First-principles data

GGA-PBEsol predicts that the (100) surface of Cu2GeSSe2 in Imm2 (11.7 Å film) has a density of electronic states g(E) within roughly 0.2 eV on either side of the Fermi level of 0.433 states/eV per atom.
r2SCAN+D3(BJ) gives the (101) surface of La6Sn3O2 in I4/mmm (4.8 Å film) a density of electronic states g(E) within roughly 0.2 eV on either side of the Fermi level of 0.998 states/eV per atom.